Simulation summary

1. Ta(CH3)2Cl2 adsorbed on Si-terminated TaSi2(10-12): rev-vdW-DF2 (remark: the surface itself rearranges; some starts fell apart, so it may be short-lived) tantalum–hydrogen bond length in the adsorbate 2.14 Å, maximum Ta-Cl bond length within the adsorbate 2.76 Å
2. Ta(N(CH3)2)(NH2) adsorbed on N-terminated ε-TaN(10-11): rev-vdW-DF2 tantalum–hydrogen bond length in the adsorbate 2.15 Å, carbon–hydrogen bond length in the adsorbate 1.15 Å